Computed values

r2SCAN predicts that a (210)-oriented surface of divanadium hydride (V2H) (P42/mnm, No. 136) has a surface energy of 2.00 J/m². HSE06 predicts that CrF6Mo (R-3, No. 148) (temperature: 300) (remark: without scattering by spins) has a lattice thermal conductivity in its best direction at 300 K by the Boltzmann equation in HSE06 of 9.57 W/(m K), a mean lattice thermal conductivity with one isotope of each element at 300 K by the Boltzmann equation in HSE06 of 7.58 W/(m K), a lattice thermal conductivity along a at 300 K by the Boltzmann equation in HSE06 of 6.53 W/(m K), a lattice thermal conductivity along b at 300 K by the Boltzmann equation in HSE06 of 6.53 W/(m K) and a lattice thermal conductivity along c at 300 K by the Boltzmann equation in HSE06 of 9.57 W/(m K).